Bi2Ni6O11 [P-1, triclinic] / r2SCAN+U / volume: 12 Å³ per atom
Cs3Ag2AuBi2 [C2/m, monoclinic] / r2SCAN+rVV10 / volume: 37 Å³ per atom
Rb2PdI5Br [Fmm2, orthorhombic] / r2SCAN+rVV10 / volume: 37 Å³ per atom
HfMoO4(TeO3) [P3m1] / r2SCAN+D4 / volume: 14 Å³ per atom